First-principles data

At the transition-state theory on r2SCAN+rVV10 (no better than guessing on published processes) level, the initial uptake of MoCl5 after the inhibitor butanal (100 Pa; a full layer wherever it stays) on bare Mo(110) versus amorphous Si3N4 with 4.3 NH2 and 4.3 NH per nm² (precursor at 10 Pa) (remark: this method missed its lab check on sticking probabilities; first steps on ideal surfaces, not a film's selectivity; one patch of a glass that a learned potential made; the slab has a lower form; this approach missed its lab check on selectivity; uptake on Mo(110) is rough; uptake on Si3N4 may be too high) shows a log10 of the Mo(110)/Si3N4 uptake rate ratio at 250 °C of -0.6.